| formula | system | functional | shortest hydrogen bond (O-H···O, from the surface's H to the acceptor) [Å] | largest change in P-O bond length on adsorption [Å] | largest change in C-O bond length on adsorption [Å] |
|---|---|---|---|---|---|
| PO(OMe)3 adsorbed on α-cristobalite SiO2(101) with 4.9 single silanols per nm² | molecular adsorption, coverage 0.61 nm⁻² | r²SCAN+rVV10 | 1.64 | 0.021 | 0.012 |